Simulation summary

- Cs2TlLuF6 (Fm-3m, No. 225): DFT (PBE) mass per unit volume 5.45 g/cc, decomposition energy (negative if stable) -22 meV per atom, cohesive energy (E_coh) 4.54 eV/atom
- hexagonal perovskite BaNiO3: r2SCAN+U mass per unit volume 6.13 g/cc, decomposition energy (negative if stable) -70 meV per atom
- Hg2OI (C2/c): DFT (r2SCAN) mass per unit volume 8.65 g/cc, decomposition energy (negative if stable) -1 meV per atom, cohesive energy (E_coh) 1.62 eV/atom
- La3Pt3Bi4 (I-43d, No. 220): r2SCAN+rVV10 mass per unit volume 11.60 g/cc, decomposition energy (negative if stable) 7 meV per atom, cohesive energy (E_coh) 5.15 eV/atom, electronic density of states at the Fermi level N(E_F) 0.76 per eV per atom
- Sr7Ni2O12 (R32, No. 155): r2SCAN+U mass per unit volume 5.06 g/cc, decomposition energy (negative if stable) 115 meV per atom, electronic density of states at the Fermi level N(E_F) 0.25 per eV per atom
- perovskite-type SmRh3B: DFT (r2SCAN) mass per unit volume 10.48 g/cc, decomposition energy (negative if stable) -55 meV per atom, electronic density of states at the Fermi level N(E_F) 0.55 per eV per atom
- Cs2BiGaI6 (Fm-3m): DFT (r2SCAN) mass per unit volume 4.63 g/cc, decomposition energy (negative if stable) 52 meV per atom, cohesive energy (E_coh) 2.43 eV/atom
- TiVO3 (R-3, No. 148): r2SCAN+U mass per unit volume 4.65 g/cc, decomposition energy (negative if stable) -47 meV per atom
- SrB2O3F2 (P21, No. 4): DFT (r2SCAN) mass per unit volume 4.10 g/cc, decomposition energy (negative if stable) 9 meV per atom, cohesive energy (E_coh) 6.25 eV/atom
- CsBaInTe3 (Cmcm, No. 63): DFT (r2SCAN) mass per unit volume 4.60 g/cc, decomposition energy (negative if stable) 42 meV per atom, cohesive energy (E_coh) 3.28 eV/atom
- Ba2MnFeO6 (R-3m, No. 166): PBE+U mass per unit volume 5.98 g/cc
- MgBeZnAs2 (P3m1): r2SCAN+rVV10 mass per unit volume 4.63 g/cc, cohesive energy (E_coh) 3.08 eV/atom